DFT results

1. bare NiSi(010), in the setting Pnma, whose b is the shortest axis, surface Si atom (bonded to 4 Ni and Si, and to O of the adsorbate; 0.1 Å above the adsorbate-free surface's top heavy atom; one of 2 alike) beside reacted EtCOOH (split into C3H5O (on Ni and Si) and OH (on Si)), coverage 0.89 per nm²: RPBE ΔSCF on r2SCAN+rVV10 geometries (remark: its lab check passed, but had no case like this; the thin slab distorts; the surface is metastable, as it has a lower form; other products may be lower) silicon 2p3/2 electron binding energy below the Fermi level after calibration against a single experimental peak 99.79 eV, Si 2p3/2 CLS relative to the substrate component 0.12 eV